First-principles data

interstitial H in amorphous In2O3 (in cells of 150 atoms), 150-atom sample no. 3; HSE (remark: a learned potential made the glass; the activation energy is too high, to judge by measurements on In-Ga-Zn oxides); long-range migration barrier from the deepest site (charge +1) 1.27 eV